Computed values

At the r2SCAN meta-GGA level, ThPt$_{2}$Si$_{2}$ [I4/mmm] ((100) biaxial strain, ε = -3.6%) shows an electronic density of states near the Fermi level (within about 0.2 eV) of 0.413 states/eV per atom, an energy relative to the unstrained structure of 47.23 meV per atom and a mean in-plane stress σ$_{∥}$ (positive = tensile) of -12.32 GPa.
At the SevenNet-0 (machine-learned potential) level, HfTaNb$_{2}$C$_{4}$ [P$\bar{6}$m2] (-2.25% uniaxial deformation along [0001], cell otherwise fixed) shows an energy relative to the unstrained structure of 14.04 meV per atom and an applied uniaxial stress (σ > 0 for tension) of -15.36 GPa.
According to PET-MAD-S 1.6 (machine-learned potential), Hf$_{2}$ZrTiO$_{8}$ [Pm] ((001) biaxial strain, ε = -1.6%) has an energy relative to the unstrained structure of 4.620 meV per atom and a mean in-plane stress σ$_{∥}$ (positive = tensile) of -4.243 GPa.
At the DFT (PBEsol) level, MnCo$_{2}$ [Fd$\bar{3}$m] (remark: without LO-TO splitting) shows a maximum zone-center phonon frequency (no LO-TO splitting) of 440 cm⁻¹.